4H-SiC, F-Si pair (Fᵢ–Si_C), quasi-cubic C site, spin moment 0 μB in charge state +3 and 1 μB in charge state +2; HSE06 (remark: one charge is never the lowest (negative U); from an extrapolated curve; such barriers missed their lab check, and real ones can be far lower); Marcus-theory energy barrier to electron capture, initial charge +3: 0.07 eV; Marcus barrier for valence-band hole capture by the +2 charge state: 0.03 eV
monoclinic HfO2 [P21/c], Si on Hf's site next to W on Hf's site, net spin 1 μB at charge +1 and 2 μB at charge 0, in a metastable form at charge +1; HSE06 (remark: the carrier changes its orbital on the way; the host also self-traps holes; such barriers missed their lab check, and real ones can be far lower); Marcus barrier for valence-band hole capture by the 0 charge state: 1.61 eV